{"compound": "a 6-atom Ti cluster on bare TaC(100)", "system": "lowest heaped or upright form", "method": "r²SCAN+rVV10", "shortest Ti-Ti internuclear distance in the cluster [Å]": 2.42, "d_min to surface C [Å]": 2.00, "cluster net charge from Bader analysis [e]": 3.04, "Σm_Hirshfeld over the cluster atoms (spin only) [μB]": 3.0, "adhesion energy of the cluster to the support, without cluster relaxation energy (positive = attractive) [eV]": 16.51}
{"compound": "supported Ti_3 cluster on bare θ-TaN(0001), Ta-terminated", "system": "lowest in energy among the flat-lying isomers", "method": "DFT-PBEsol", "shortest Ti-Ti internuclear distance in the cluster [Å]": 2.82, "d_min to surface Ta [Å]": 2.70, "Σm_Hirshfeld over the cluster atoms (spin only) [μB]": 0.0, "adhesion energy of the cluster to the support, without cluster relaxation energy (positive = attractive) [eV]": 12.72}